DFT results

compound & symmetry & case & theory & remark & result \\
\hline
ZrSeTe & P-6m2 & - & rev-vdW-DF2 & - & near-Fermi-level density of states (DOS, window half-width ≈ 0.4 eV) 0.540 states/eV per atom \\
trigonal Al2 As2 Ga1 P1 & P3m1, #156 & (11-20) slab, 7.9 Å film & HSE06@PBE & - & VBM depth below vacuum 5.8 eV \\
Mo1 Nb1 O4 & - & nanosheet & optB88-vdW & doubtful: the cell and its end members may not have kept one structure & mixing enthalpy ΔH$_{mix}$ with respect to MoO$_2$ and NbO$_2$ in the same 2D structure -2.223 meV per atom \\
vanadium(III) oxide bromide & - & substitutional Cl on the O site in a sheet, 12.5% Cl & PBEsol & - & work function 5.0 eV \\
orthorhombic Mo2 Ti1 & Fmmm, #69 & - & LDA & - & near-Fermi-level density of states (DOS, window half-width ≈ 0.2 eV) 1.051 states/eV per atom; average Fermi velocity 4.531 10⁵ m/s \\
monoclinic Ge3 Hf1 O8 & C2/m, #12 & - & SevenNet-l3i5 (machine-learned potential) & - & formation energy -2.0 eV per atom \\
trigonal As1 O6 Pb1 Sb1 & P312, #149 & - & PBE & - & hole effective mass (harmonic mean over directions) 0.676 m_0; G$_H$ 47.46 GPa; polycrystalline Young's modulus (Hill) 123.4 GPa; ω$_{max}$(Γ) of the simulation cell 653.5 cm-1; enthalpy of mixing ΔH$_{mix}$ from the P-31m end members PbSb$_2$O$_6$ and PbAs$_2$O$_6$ 12.95 meV per atom; Poisson's ratio (Hill) 0.300 \\
hexagonal Al1 H1 N2 Sn1 & P-6m2, #187 & neutral missing H atom, 30-atom cell, from the pure elements & PET-OMat-S (machine-learned potential) & - & E$_{form}$ 0.4 eV \\
L10 iron platinum & P4/mmm, #123 & (1 0 1) slab, 17.5 Å film & PBEsol & - & near-Fermi-level density of states (DOS, window half-width ≈ 0.2 eV) 0.772 states/eV per atom; spin polarization near the Fermi level -46.99 %; maximum spin magnetic moment on a single atom 2.970 Bohr magnetons \\
trigonal Cd1 Mg1 O4 Zn2 & P3m1, #156 & - & MACE-MPA-0 (machine-learned potential) & - & G$_H$ 30.65 GPa; polycrystalline Young's modulus (Hill) 84.04 GPa; second-order elastic constant C$_{11}$ 150.0 GPa; second-order elastic constant C$_{12}$ 85.45 GPa; second-order elastic constant C$_{13}$ 83.60 GPa; second-order elastic constant C$_{33}$ 172.8 GPa \\
rhombohedral Al2 C1 Te1 & R3m, #160 & (11-20) slab, 16.3 Å film & PBE+D3(BJ) & - & computed bandgap 0.0 eV \\
rhombohedral ordered Zr$_{0.5}$Hf$_{0.5}$C & R-3m, #166 & - & r2SCAN & - & mean atomic volume 13 Å³ per atom \\
stannite Cu$_2$ZnGeTe$_4$ & - & substitutional Al on the Zn site, 1 in 4 & r2SCAN & - & unit-cell parameter a 6.060 Å; c lattice constant 11.97 Å; average distance from the dopant site to its 4 nearest neighbors 2.646 Å; atomic volume change ΔΩ/Ω$_0$ 0.964 % \\
monoclinic Cr3 Fe2 & C2/m, #12 & - & LDA & - & spin polarization near the Fermi level 14.08 %; maximum spin magnetic moment on a single atom 1.445 Bohr magnetons \\
KMgBi & P4/nmm & neutral O interstitial, 24-atom cell, from the pure elements & MACE-MPA-0 (machine-learned potential) & - & E$_{form}$ -2.7 eV \\
monoclinic hafnium(IV) selenide & P2$_1$/c, #14 & (0 0 1) slab, 9.9 Å film & PBEsol & doubtful: it includes the strain energy of another functional's geometry & surface energy σ 0.7 J/m2 \\